Relaxed structures from a DFT study of the etch step (*N)2(*NH)Si(OH) + HF(g) + HF(g) → (*N)(*NH)SiF(OH) + *NH + HF(g) (HF breaking the Si-N back bond (to *N), with a second HF as the proton's relay) on β-Si3N4(0001) with 6.0 OH and 6.0 NH per nm²

They can include metastable forms, forms that only their symmetry keeps from distorting, and reference structures, such as a clean host or a free molecule. Many lattices were held, and may come from another functional. Learned potentials proposed many of the starting structures, and made any amorphous part.

A slab (2 F, 38 H, 60 N, 9 O and 45 Si atoms), relaxed in r2SCAN+rVV10 with the first 60 atoms held:
154
Lattice="13.1581 0 0 -6.5791 11.3953 0 0 0 25" pbc="T T F"
H 10.907 0.976 6
H 6.859 1.361 6
H 1.971 1.461 6
H 4.328 4.775 6
H 0.28 5.159 6
H 8.55 5.26 6
H -2.251 8.573 6
H 6.859 8.958 6
H 1.971 9.058 6
H 4.546 1.866 6.36
H -0.657 2.727 6.36
H 9.269 3.005 6.359
H -2.033 5.664 6.36
H 5.922 6.525 6.36
H 2.689 6.803 6.359
H 4.546 9.463 6.36
H -0.657 10.323 6.36
H -3.89 10.602 6.359
N 8.772 0 7.197
Si 10.487 0.212 7.197
Si 7.731 1.379 7.197
Si 1.52 2.207 7.197
N -0.203 2.392 7.197
N 4.609 2.426 7.197
N 8.752 2.779 7.197
N 2.193 3.798 7.197
Si 3.908 4.011 7.197
Si 1.152 5.177 7.197
Si 8.099 6.006 7.197
N -1.97 6.225 7.197
N 6.376 6.191 7.197
N 2.173 6.577 7.197
N -4.386 7.597 7.197
Si -2.672 7.809 7.197
Si 7.731 8.975 7.197
Si 1.52 9.804 7.197
N -0.203 9.989 7.197
N 4.609 10.023 7.197
N -4.406 10.375 7.197
N 4.386 0 8.649
N 10.985 1.02 8.649
N 1.97 1.372 8.649
N 6.783 1.406 8.649
Si 5.059 1.591 8.649
Si -1.152 2.42 8.649
Si 9.251 3.586 8.649
N -2.193 3.799 8.649
N 4.406 4.818 8.649
N 0.203 5.205 8.649
N 8.549 5.171 8.649
Si -1.52 5.389 8.649
Si 5.427 6.218 8.649
Si 2.672 7.384 8.649
N 4.386 7.597 8.649
N -2.173 8.617 8.649
N 1.97 8.969 8.649
N 6.782 9.003 8.649
Si 5.059 9.188 8.649
Si -1.152 10.017 8.649
Si -3.908 11.183 8.649
Si 10.486 0.192 10.09
Si 7.744 1.38 10.089
N -0.214 2.39 10.083
N 4.621 2.416 10.092
N 8.764 2.782 10.09
Si 3.913 3.994 10.091
Si 1.165 5.184 10.09
Si 8.089 6.011 10.096
N -1.964 6.205 10.099
N 6.361 6.192 10.095
N 2.184 6.588 10.097
N -4.38 7.599 10.117
Si -2.661 7.798 10.102
Si 7.745 8.996 10.096
Si 1.495 9.803 10.095
N -0.227 9.991 10.103
N 4.615 10.004 10.098
N -4.407 10.41 10.11
N 2.19 11.385 10.106
Si 1.511 2.186 10.161
N 2.195 3.797 10.178
N 10.976 0.99 11.537
N 6.808 1.412 11.535
Si 5.09 1.58 11.543
Si -1.165 2.384 11.526
N 4.404 4.822 11.531
N 0.214 5.213 11.541
N 8.521 5.159 11.54
N 1.937 8.97 11.547
N 6.791 8.969 11.532
Si 9.241 3.588 11.552
N 10.96 3.781 11.64
Si -1.523 5.366 11.554
Si 5.422 6.227 11.553
Si 2.668 7.412 11.55
N -2.15 8.578 11.556
Si 5.086 9.188 11.56
Si -1.178 10.007 11.569
Si -3.938 11.231 11.596
N 4.38 0.008 11.654
N 1.942 1.419 11.654
N 4.382 7.604 11.663
N -0.167 2.412 12.889
N 4.643 2.477 12.937
N 2.184 6.52 12.945
N -4.429 10.262 12.907
Si 10.476 0.221 13.01
Si 7.731 1.345 13.005
N 8.757 2.721 12.96
Si 3.997 4.034 12.993
Si 1.116 5.199 12.989
Si 8.113 5.986 13.012
N -2.013 6.218 12.974
N 6.409 6.203 12.964
Si -2.692 7.816 13.024
Si 7.731 8.912 12.997
Si 1.533 9.813 13.013
N -0.171 10.013 12.972
N 4.587 10.048 12.968
N 8.775 7.554 13.139
N 2.199 11.388 13.127
Si 1.47 2.102 13.323
N 2.23 3.822 13.377
H 4.096 1.849 13.551
H 9.529 2.631 13.622
H -0.62 2.912 13.647
H -2.538 5.6 13.599
H 2.937 6.449 13.631
H 6.122 6.93 13.624
H 4.132 9.427 13.639
H -0.477 10.724 13.639
H -3.93 10.504 13.755
O 2.649 1.156 14.098
H -0.666 5.775 14.108
H 6.013 1.934 14.214
H 8.442 4.192 14.223
H -1.304 8.981 14.245
O 10.888 1.083 14.337
O 6.752 1.307 14.309
O 4.398 4.887 14.319
O 8.628 5.143 14.311
O 0.131 5.22 14.298
H 5.312 5.218 14.27
H 1.841 8.056 14.314
O -2.204 8.629 14.345
O 6.753 8.855 14.307
O 2.072 8.996 14.321
H 6.054 9.527 14.263
H 2.265 3.942 14.413
H 11.829 1.253 14.474
H 2.48 1.191 15.047
F 0.896 2.357 14.96
H 1.055 5.061 15.701
F 1.914 4.951 16.084

A slab (2 F, 38 H, 60 N, 9 O and 45 Si atoms), relaxed in r2SCAN+rVV10 with the first 60 atoms held:
154
Lattice="13.1581 0 0 -6.5791 11.3953 0 0 0 25" pbc="T T F"
H 10.907 0.976 6
H 6.859 1.361 6
H 1.971 1.461 6
H 4.328 4.775 6
H 0.28 5.159 6
H 8.55 5.26 6
H -2.251 8.573 6
H 6.859 8.958 6
H 1.971 9.058 6
H 4.546 1.866 6.36
H -0.657 2.727 6.36
H 9.269 3.005 6.359
H -2.033 5.664 6.36
H 5.922 6.525 6.36
H 2.689 6.803 6.359
H 4.546 9.463 6.36
H -0.657 10.323 6.36
H -3.89 10.602 6.359
N 8.772 0 7.197
Si 10.487 0.212 7.197
Si 7.731 1.379 7.197
Si 1.52 2.207 7.197
N -0.203 2.392 7.197
N 4.609 2.426 7.197
N 8.752 2.779 7.197
N 2.193 3.798 7.197
Si 3.908 4.011 7.197
Si 1.152 5.177 7.197
Si 8.099 6.006 7.197
N -1.97 6.225 7.197
N 6.376 6.191 7.197
N 2.173 6.577 7.197
N -4.386 7.597 7.197
Si -2.672 7.809 7.197
Si 7.731 8.975 7.197
Si 1.52 9.804 7.197
N -0.203 9.989 7.197
N 4.609 10.023 7.197
N -4.406 10.375 7.197
N 4.386 0 8.649
N 10.985 1.02 8.649
N 1.97 1.372 8.649
N 6.783 1.406 8.649
Si 5.059 1.591 8.649
Si -1.152 2.42 8.649
Si 9.251 3.586 8.649
N -2.193 3.799 8.649
N 4.406 4.818 8.649
N 0.203 5.205 8.649
N 8.549 5.171 8.649
Si -1.52 5.389 8.649
Si 5.427 6.218 8.649
Si 2.672 7.384 8.649
N 4.386 7.597 8.649
N -2.173 8.617 8.649
N 1.97 8.969 8.649
N 6.782 9.003 8.649
Si 5.059 9.188 8.649
Si -1.152 10.017 8.649
Si -3.908 11.183 8.649
N 8.774 0.013 10.111
Si 10.496 0.206 10.102
Si 7.738 1.398 10.096
Si 1.488 2.185 10.138
N -0.23 2.411 10.096
N 4.598 2.408 10.094
N 8.762 2.796 10.098
Si 3.908 4 10.113
Si 1.16 5.186 10.113
Si 8.083 6.004 10.095
N -1.961 6.209 10.098
N 6.36 6.199 10.094
N 2.195 6.585 10.096
N 8.776 7.586 10.125
Si -2.662 7.795 10.097
Si 7.741 8.97 10.092
Si 1.51 9.821 10.086
N -0.212 9.997 10.089
N 4.623 10.016 10.1
N -4.351 10.331 10.066
N 2.187 3.779 10.184
N 6.792 1.455 11.542
Si -1.192 2.447 11.544
N 8.512 5.176 11.547
Si 2.675 7.437 11.539
N -2.134 8.578 11.548
N 1.945 8.996 11.533
Si -3.858 11.114 11.521
N 10.995 1.01 11.555
N 1.839 1.212 11.557
Si 5.072 1.593 11.553
Si 9.229 3.612 11.559
N 10.943 3.824 11.644
N 4.42 4.808 11.563
N 0.228 5.267 11.572
Si -1.497 5.396 11.563
Si 5.419 6.222 11.556
N 4.396 7.615 11.643
N 6.815 9.043 11.553
Si 5.089 9.203 11.57
Si -1.144 9.995 11.553
N -2.167 11.391 11.626
N 4.515 2.427 12.947
N -0.129 2.558 12.871
N 6.429 6.255 12.946
N -4.296 10.256 12.924
Si 10.459 0.23 13.019
Si 7.717 1.377 13.011
N 8.749 2.748 12.97
Si 1.167 5.239 13.041
Si 8.119 6.019 13.011
N -2.006 6.23 12.988
N 2.181 6.616 12.954
Si -2.672 7.822 13.022
Si 7.762 8.947 13.015
Si 1.539 9.833 13.003
N -0.166 10.021 12.966
N 4.524 10.037 12.965
N 8.756 0.021 13.113
Si 1.049 1.365 13.066
Si 3.965 4.053 13.062
N -4.362 7.583 13.146
N 2.287 4.018 13.384
H 3.934 1.822 13.527
F 0.126 0.14 13.586
H 9.521 2.65 13.631
H -2.541 5.611 13.602
H 2.965 6.502 13.597
H 6.108 6.943 13.628
H 4.043 9.41 13.611
H -3.572 10.241 13.638
H -0.467 10.748 13.617
H -0.564 2.88 13.731
H -0.658 5.847 14.102
H 5.941 1.923 14.169
H 2.062 3.401 14.156
H 8.445 4.223 14.223
H 5.517 5.108 14.224
H 1.881 8.065 14.233
H -1.278 8.997 14.23
O 10.794 1.128 14.344
O 6.712 1.337 14.296
O 2.081 1.495 14.345
O 8.625 5.176 14.314
O 0.151 5.328 14.342
O -2.191 8.672 14.328
O 6.78 8.892 14.317
O 2.06 9.018 14.318
H 6.067 9.548 14.259
O 4.597 4.826 14.354
H 11.696 1.194 14.664
H 1.868 0.908 15.078
H -0.159 4.125 15.257
F -0.378 3.26 15.636

A slab (2 F, 38 H, 60 N, 9 O and 45 Si atoms), relaxed in r2SCAN+rVV10 with the first 60 atoms held:
154
Lattice="13.1581 0 0 -6.5791 11.3953 0 0 0 25" pbc="T T F"
H 10.907 0.976 6
H 6.859 1.361 6
H 1.971 1.461 6
H 4.328 4.775 6
H 0.28 5.159 6
H 8.55 5.26 6
H -2.251 8.573 6
H 6.859 8.958 6
H 1.971 9.058 6
H 4.546 1.866 6.36
H -0.657 2.727 6.36
H 9.269 3.005 6.359
H -2.033 5.664 6.36
H 5.922 6.525 6.36
H 2.689 6.803 6.359
H 4.546 9.463 6.36
H -0.657 10.323 6.36
H -3.89 10.602 6.359
N 8.772 0 7.197
Si 10.487 0.212 7.197
Si 7.731 1.379 7.197
Si 1.52 2.207 7.197
N -0.203 2.392 7.197
N 4.609 2.426 7.197
N 8.752 2.779 7.197
N 2.193 3.798 7.197
Si 3.908 4.011 7.197
Si 1.152 5.177 7.197
Si 8.099 6.006 7.197
N -1.97 6.225 7.197
N 6.376 6.191 7.197
N 2.173 6.577 7.197
N -4.386 7.597 7.197
Si -2.672 7.809 7.197
Si 7.731 8.975 7.197
Si 1.52 9.804 7.197
N -0.203 9.989 7.197
N 4.609 10.023 7.197
N -4.406 10.375 7.197
N 4.386 0 8.649
N 10.985 1.02 8.649
N 1.97 1.372 8.649
N 6.783 1.406 8.649
Si 5.059 1.591 8.649
Si -1.152 2.42 8.649
Si 9.251 3.586 8.649
N -2.193 3.799 8.649
N 4.406 4.818 8.649
N 0.203 5.205 8.649
N 8.549 5.171 8.649
Si -1.52 5.389 8.649
Si 5.427 6.218 8.649
Si 2.672 7.384 8.649
N 4.386 7.597 8.649
N -2.173 8.617 8.649
N 1.97 8.969 8.649
N 6.782 9.003 8.649
Si 5.059 9.188 8.649
Si -1.152 10.017 8.649
Si -3.908 11.183 8.649
Si 10.488 0.197 10.097
Si 7.741 1.387 10.095
Si 1.513 2.211 10.104
N -0.215 2.383 10.099
N 4.611 2.413 10.104
N 8.759 2.789 10.094
N 2.194 3.802 10.115
Si 3.911 4.007 10.095
Si 1.162 5.193 10.097
Si 8.083 6.009 10.096
N -1.961 6.207 10.098
N 6.357 6.194 10.099
N 2.191 6.59 10.099
N -4.381 7.594 10.109
Si -2.663 7.793 10.097
Si 7.742 8.982 10.099
Si 1.501 9.801 10.098
N -0.221 9.995 10.098
N 4.62 10.009 10.102
N -4.403 10.395 10.101
N 2.187 11.391 10.115
N 10.962 1.009 11.541
Si 5.08 1.574 11.549
Si 9.251 3.61 11.547
N 4.403 4.81 11.544
N 0.225 5.228 11.547
N 8.509 5.166 11.544
N -2.159 8.585 11.548
N 1.935 8.964 11.548
N 6.809 8.993 11.549
N 1.99 1.399 11.572
N 6.802 1.434 11.564
Si -1.178 2.401 11.551
N -2.194 3.803 11.636
Si -1.495 5.386 11.561
Si 5.413 6.216 11.561
Si 2.671 7.402 11.565
Si 5.095 9.194 11.57
Si -1.168 9.995 11.559
Si -3.916 11.194 11.57
N -2.192 11.393 11.632
N 4.389 7.607 11.663
N -0.179 2.419 12.926
N 4.603 10.074 12.948
Si 10.484 0.22 13.014
Si 7.78 1.351 12.988
Si 1.491 2.22 13.018
N 4.628 2.444 13.006
N 8.791 2.729 12.957
Si 3.88 4.026 13.005
Si 1.151 5.147 13.015
Si 8.114 6.011 13.011
N -2.006 6.237 12.965
N 6.405 6.215 12.975
N 2.187 6.517 12.963
Si -2.69 7.815 13.016
Si 7.742 8.956 13.02
Si 1.536 9.805 13.012
N -0.169 10.021 12.96
N -4.408 10.324 12.95
N 2.201 3.781 13.129
N 8.775 7.582 13.116
N 2.2 11.38 13.115
H 5.478 2.562 13.569
H 9.574 2.646 13.607
H -2.467 5.616 13.632
H 2.939 6.46 13.648
H 6.108 6.941 13.631
H -0.527 10.689 13.643
H -0.607 2.869 13.73
H 4.416 9.477 13.748
H -3.746 10.407 13.721
H 4.312 1.355 14.008
H 8.458 4.215 14.206
H 5.286 5.221 14.176
O 10.851 1.101 14.336
O 6.771 1.418 14.287
O 4.397 4.841 14.315
O 0.198 5.123 14.335
O 8.632 5.166 14.31
H -0.538 5.754 14.259
H 1.827 8.046 14.288
O -2.237 8.653 14.337
O 6.788 8.877 14.339
H -1.321 8.967 14.286
O 2.025 8.994 14.34
O 1.722 1.402 14.432
F 4.124 0.628 14.696
H 2.618 1.105 14.713
H 6.545 9.736 14.727
H 11.688 0.857 14.775
H 0.706 0.589 14.958
H 7.134 1.173 15.143
F 13.1 0.049 15.334

A slab (2 F, 38 H, 60 N, 9 O and 45 Si atoms), relaxed in r2SCAN+rVV10 with the first 60 atoms held:
154
Lattice="13.1581 0 0 -6.5791 11.3953 0 0 0 25" pbc="T T F"
H 10.907 0.976 6
H 6.859 1.361 6
H 1.971 1.461 6
H 4.328 4.775 6
H 0.28 5.159 6
H 8.55 5.26 6
H -2.251 8.573 6
H 6.859 8.958 6
H 1.971 9.058 6
H 4.546 1.866 6.36
H -0.657 2.727 6.36
H 9.269 3.005 6.359
H -2.033 5.664 6.36
H 5.922 6.525 6.36
H 2.689 6.803 6.359
H 4.546 9.463 6.36
H -0.657 10.323 6.36
H -3.89 10.602 6.359
N 8.772 0 7.197
Si 10.487 0.212 7.197
Si 7.731 1.379 7.197
Si 1.52 2.207 7.197
N -0.203 2.392 7.197
N 4.609 2.426 7.197
N 8.752 2.779 7.197
N 2.193 3.798 7.197
Si 3.908 4.011 7.197
Si 1.152 5.177 7.197
Si 8.099 6.006 7.197
N -1.97 6.225 7.197
N 6.376 6.191 7.197
N 2.173 6.577 7.197
N -4.386 7.597 7.197
Si -2.672 7.809 7.197
Si 7.731 8.975 7.197
Si 1.52 9.804 7.197
N -0.203 9.989 7.197
N 4.609 10.023 7.197
N -4.406 10.375 7.197
N 4.386 0 8.649
N 10.985 1.02 8.649
N 1.97 1.372 8.649
N 6.783 1.406 8.649
Si 5.059 1.591 8.649
Si -1.152 2.42 8.649
Si 9.251 3.586 8.649
N -2.193 3.799 8.649
N 4.406 4.818 8.649
N 0.203 5.205 8.649
N 8.549 5.171 8.649
Si -1.52 5.389 8.649
Si 5.427 6.218 8.649
Si 2.672 7.384 8.649
N 4.386 7.597 8.649
N -2.173 8.617 8.649
N 1.97 8.969 8.649
N 6.782 9.003 8.649
Si 5.059 9.188 8.649
Si -1.152 10.017 8.649
Si -3.908 11.183 8.649
Si 10.489 0.194 10.097
Si 7.742 1.387 10.095
Si 1.511 2.208 10.103
N -0.216 2.38 10.1
N 4.612 2.417 10.107
N 8.759 2.789 10.094
N 2.19 3.799 10.116
Si 3.906 4.009 10.095
Si 1.16 5.192 10.095
Si 8.089 6.011 10.094
N -1.958 6.209 10.097
N 6.36 6.186 10.099
N 2.188 6.588 10.096
N -4.38 7.597 10.105
Si -2.663 7.794 10.098
Si 7.741 8.982 10.101
Si 1.501 9.802 10.097
N -0.222 9.999 10.098
N 4.619 10.006 10.104
N -4.402 10.395 10.101
N 2.187 11.391 10.115
N 10.96 1.006 11.543
Si 9.254 3.613 11.543
N 4.38 4.822 11.549
N 0.222 5.224 11.544
N 8.547 5.179 11.533
N -2.155 8.587 11.547
N 1.934 8.963 11.546
N 6.81 8.988 11.55
N 4.385 0.003 11.641
N 1.989 1.396 11.573
N 6.803 1.433 11.564
Si 5.082 1.577 11.55
Si -1.18 2.396 11.55
N -2.19 3.799 11.636
Si -1.5 5.385 11.56
Si 5.423 6.213 11.565
Si 2.674 7.402 11.557
Si 5.097 9.185 11.572
Si -1.168 9.999 11.559
Si -3.918 11.186 11.574
N 4.388 7.6 11.658
N -0.186 2.409 12.93
N 8.789 2.731 12.95
N 6.435 6.166 12.931
N 4.606 10.069 12.947
N -4.412 10.313 12.949
Si 10.487 0.213 13.017
Si 7.784 1.351 12.986
Si 1.482 2.208 13.014
N 4.646 2.465 13.013
Si 3.869 4.031 12.989
Si 1.145 5.144 13.006
Si 8.122 6.007 13.006
N -1.997 6.237 12.97
N 2.181 6.516 12.954
Si -2.685 7.816 13.017
Si 7.732 8.938 13.03
Si 1.537 9.803 13.01
N -0.167 10.027 12.959
N 2.191 3.772 13.128
N -4.373 7.578 13.118
N 2.203 11.378 13.118
H 5.516 2.624 13.534
H 9.565 2.663 13.609
H -2.475 5.617 13.626
H 2.943 6.476 13.63
H -0.521 10.7 13.638
H -0.614 2.863 13.731
H -3.746 10.386 13.716
H 5.98 6.447 13.794
H 4.479 9.481 13.764
H 4.339 1.403 14.018
H 8.433 4.231 14.236
O 10.853 1.092 14.342
O 6.781 1.417 14.292
O 4.383 4.877 14.306
O 0.204 5.124 14.337
O 8.649 5.174 14.312
H -0.543 5.742 14.251
H 1.809 8.036 14.265
O -2.222 8.657 14.335
H -1.309 8.976 14.266
O 2.011 8.983 14.338
O 1.734 1.402 14.432
O 6.795 8.898 14.359
F 4.137 0.683 14.722
H 2.635 1.089 14.689
H 6.596 9.767 14.746
H 11.695 0.858 14.775
H 0.715 0.604 14.978
H 7.15 1.134 15.133
H 3.912 4.652 15.116
F 13.111 0.076 15.37

A slab (2 F, 38 H, 60 N, 9 O and 45 Si atoms), relaxed in r2SCAN+rVV10 with the first 60 atoms held:
154
Lattice="13.1581 0 0 -6.5791 11.3953 0 0 0 25" pbc="T T F"
H 10.907 0.976 6
H 6.859 1.361 6
H 1.971 1.461 6
H 4.328 4.775 6
H 0.28 5.159 6
H 8.55 5.26 6
H -2.251 8.573 6
H 6.859 8.958 6
H 1.971 9.058 6
H 4.546 1.866 6.36
H -0.657 2.727 6.36
H 9.269 3.005 6.359
H -2.033 5.664 6.36
H 5.922 6.525 6.36
H 2.689 6.803 6.359
H 4.546 9.463 6.36
H -0.657 10.323 6.36
H -3.89 10.602 6.359
N 8.772 0 7.197
Si 10.487 0.212 7.197
Si 7.731 1.379 7.197
Si 1.52 2.207 7.197
N -0.203 2.392 7.197
N 4.609 2.426 7.197
N 8.752 2.779 7.197
N 2.193 3.798 7.197
Si 3.908 4.011 7.197
Si 1.152 5.177 7.197
Si 8.099 6.006 7.197
N -1.97 6.225 7.197
N 6.376 6.191 7.197
N 2.173 6.577 7.197
N -4.386 7.597 7.197
Si -2.672 7.809 7.197
Si 7.731 8.975 7.197
Si 1.52 9.804 7.197
N -0.203 9.989 7.197
N 4.609 10.023 7.197
N -4.406 10.375 7.197
N 4.386 0 8.649
N 10.985 1.02 8.649
N 1.97 1.372 8.649
N 6.783 1.406 8.649
Si 5.059 1.591 8.649
Si -1.152 2.42 8.649
Si 9.251 3.586 8.649
N -2.193 3.799 8.649
N 4.406 4.818 8.649
N 0.203 5.205 8.649
N 8.549 5.171 8.649
Si -1.52 5.389 8.649
Si 5.427 6.218 8.649
Si 2.672 7.384 8.649
N 4.386 7.597 8.649
N -2.173 8.617 8.649
N 1.97 8.969 8.649
N 6.782 9.003 8.649
Si 5.059 9.188 8.649
Si -1.152 10.017 8.649
Si -3.908 11.183 8.649
N 8.77 -0.001 10.113
Si 10.49 0.2 10.1
Si 7.741 1.39 10.096
Si 1.504 2.21 10.094
N -0.22 2.394 10.097
N 4.615 2.41 10.099
N 8.764 2.791 10.098
N 2.193 3.8 10.135
Si 3.915 3.997 10.098
Si 1.161 5.191 10.097
Si 8.084 6.007 10.099
N -1.963 6.205 10.101
N 6.356 6.194 10.101
N 2.188 6.589 10.098
N -4.385 7.596 10.118
Si -2.664 7.794 10.098
Si 7.741 8.987 10.097
Si 1.504 9.807 10.096
N -0.221 9.992 10.099
N 4.615 10.007 10.101
N -4.393 10.389 10.099
N 10.986 0.997 11.55
N 1.966 1.384 11.538
N 6.799 1.427 11.545
N 0.221 5.22 11.548
N 8.521 5.172 11.548
N -2.162 8.589 11.548
N 1.945 8.971 11.544
N 6.801 9.024 11.548
Si 5.082 1.585 11.56
Si -1.165 2.4 11.563
Si 9.243 3.602 11.564
N 4.41 4.797 11.551
Si -1.504 5.379 11.565
Si 5.415 6.209 11.566
Si 2.668 7.405 11.559
Si 5.082 9.192 11.568
Si -1.161 9.998 11.565
Si -3.908 11.2 11.561
N 10.963 3.794 11.658
N 4.388 7.603 11.666
N -2.188 11.393 11.662
N -0.148 2.401 12.934
Si 10.476 0.233 13.026
Si 7.733 1.354 13.011
Si 1.535 2.2 13.003
N 4.569 2.447 12.963
N 8.75 2.735 12.969
Si 3.903 4.023 13.017
Si 1.14 5.162 13.016
Si 8.116 6.013 13.016
N -2.011 6.24 12.968
N 6.411 6.215 12.971
N 2.182 6.522 12.954
Si -2.688 7.815 13.015
Si 7.734 8.954 13.014
Si 1.541 9.814 13.01
N -0.164 10.008 12.97
N 4.585 10.054 12.98
N -4.4 10.33 12.964
N -4.386 7.594 13.135
N 2.195 11.392 13.116
N 2.195 3.796 13.231
H 4.111 1.823 13.629
H 9.517 2.645 13.639
H -2.468 5.619 13.638
H 2.941 6.451 13.633
H 6.11 6.931 13.635
H 4.115 9.434 13.642
H -3.633 10.242 13.632
H -0.466 10.723 13.634
H -0.529 2.908 13.731
H 6.028 9.552 14.246
H 1.862 0.434 14.266
O 10.823 1.107 14.35
O 6.751 1.3 14.313
O 2.083 1.379 14.303
H 6.034 1.953 14.263
H 8.454 4.237 14.257
O 4.349 4.883 14.33
O 0.183 5.152 14.33
H 5.268 5.196 14.278
O 8.643 5.188 14.32
H -0.557 5.778 14.267
H 1.861 8.046 14.274
O -2.236 8.688 14.318
O 6.754 8.91 14.318
H -1.316 8.995 14.251
O 2.078 8.991 14.314
H 11.717 1.306 14.655
H 2.107 3.747 15.206
F -0.406 2.479 15.861
H 0.436 2.885 16.032
F 1.874 3.616 16.116

A slab (2 F, 38 H, 60 N, 9 O and 45 Si atoms), relaxed in r2SCAN+rVV10 with the first 60 atoms held:
154
Lattice="13.1581 0 0 -6.5791 11.3953 0 0 0 25" pbc="T T F"
H 10.907 0.976 6
H 6.859 1.361 6
H 1.971 1.461 6
H 4.328 4.775 6
H 0.28 5.159 6
H 8.55 5.26 6
H -2.251 8.573 6
H 6.859 8.958 6
H 1.971 9.058 6
H 4.546 1.866 6.36
H -0.657 2.727 6.36
H 9.269 3.005 6.359
H -2.033 5.664 6.36
H 5.922 6.525 6.36
H 2.689 6.803 6.359
H 4.546 9.463 6.36
H -0.657 10.323 6.36
H -3.89 10.602 6.359
N 8.772 0 7.197
Si 10.487 0.212 7.197
Si 7.731 1.379 7.197
Si 1.52 2.207 7.197
N -0.203 2.392 7.197
N 4.609 2.426 7.197
N 8.752 2.779 7.197
N 2.193 3.798 7.197
Si 3.908 4.011 7.197
Si 1.152 5.177 7.197
Si 8.099 6.006 7.197
N -1.97 6.225 7.197
N 6.376 6.191 7.197
N 2.173 6.577 7.197
N -4.386 7.597 7.197
Si -2.672 7.809 7.197
Si 7.731 8.975 7.197
Si 1.52 9.804 7.197
N -0.203 9.989 7.197
N 4.609 10.023 7.197
N -4.406 10.375 7.197
N 4.386 0 8.649
N 10.985 1.02 8.649
N 1.97 1.372 8.649
N 6.783 1.406 8.649
Si 5.059 1.591 8.649
Si -1.152 2.42 8.649
Si 9.251 3.586 8.649
N -2.193 3.799 8.649
N 4.406 4.818 8.649
N 0.203 5.205 8.649
N 8.549 5.171 8.649
Si -1.52 5.389 8.649
Si 5.427 6.218 8.649
Si 2.672 7.384 8.649
N 4.386 7.597 8.649
N -2.173 8.617 8.649
N 1.97 8.969 8.649
N 6.782 9.003 8.649
Si 5.059 9.188 8.649
Si -1.152 10.017 8.649
Si -3.908 11.183 8.649
N 8.772 -0.001 10.118
Si 10.493 0.196 10.097
Si 7.74 1.389 10.097
Si 1.51 2.211 10.101
N -0.218 2.397 10.1
N 4.615 2.413 10.097
N 8.767 2.788 10.097
N 2.192 3.804 10.123
Si 3.915 3.999 10.097
Si 1.162 5.193 10.091
Si 8.085 6.007 10.097
N -1.968 6.206 10.098
N 6.359 6.188 10.099
N 2.185 6.592 10.1
N -4.382 7.594 10.114
Si -2.665 7.799 10.101
Si 7.74 8.982 10.096
Si 1.501 9.807 10.097
N -0.224 9.996 10.101
N 4.617 10.005 10.099
N -4.397 10.389 10.101
N 10.996 0.993 11.547
N 6.799 1.431 11.547
N 4.411 4.797 11.549
N 0.213 5.234 11.543
N 8.526 5.17 11.546
N 1.941 8.976 11.548
N 6.797 8.979 11.538
N 1.962 1.393 11.555
Si 5.078 1.588 11.559
Si -1.162 2.398 11.562
Si 9.244 3.599 11.561
Si -1.514 5.384 11.557
Si 5.417 6.204 11.563
Si 2.669 7.413 11.558
N -2.157 8.588 11.554
Si 5.087 9.18 11.561
Si -1.17 10.007 11.568
Si -3.921 11.198 11.57
N 4.383 0.006 11.655
N -2.191 3.793 11.663
N 4.386 7.596 11.66
N -4.451 10.329 12.929
Si 10.472 0.216 13.012
Si 7.73 1.357 13.014
Si 1.546 2.211 13.019
N -0.158 2.417 12.967
N 4.569 2.452 12.964
N 8.76 2.73 12.967
Si 3.893 4.026 13.017
Si 1.166 5.17 12.977
Si 8.115 6.009 13.013
N -2.005 6.233 12.982
N 6.411 6.205 12.972
N 2.182 6.542 12.965
Si -2.688 7.832 13.031
Si 7.734 8.948 13.009
Si 1.535 9.818 13.015
N -0.166 10.019 12.968
N 4.575 10.041 12.961
N 8.774 0.002 13.138
N 8.776 7.584 13.133
N 2.185 3.814 13.159
H 4.113 1.819 13.623
H 9.533 2.634 13.629
H -0.495 3.106 13.637
H -2.543 5.618 13.6
H 2.959 6.44 13.622
H 6.113 6.927 13.632
H 4.135 9.419 13.64
H -0.482 10.717 13.644
H -4.088 10.68 13.809
H -0.651 5.775 14.083
H 8.455 4.226 14.241
O 10.929 1.085 14.318
O 2.094 1.348 14.289
O 6.753 1.319 14.32
H 11.863 1.344 14.269
H 6.034 1.969 14.261
O 4.333 4.899 14.323
O 0.134 5.196 14.279
H 5.254 5.205 14.269
O 8.652 5.176 14.311
H 1.873 8.045 14.262
O 6.763 8.885 14.321
H -1.295 8.972 14.275
O 2.066 8.995 14.321
H 6.073 9.566 14.301
O -2.203 8.641 14.351
H 2.185 1.841 15.133
H 0.653 5.015 15.662
F 2.413 2.761 16.498
H 1.924 3.586 16.542
F 1.059 4.835 16.535
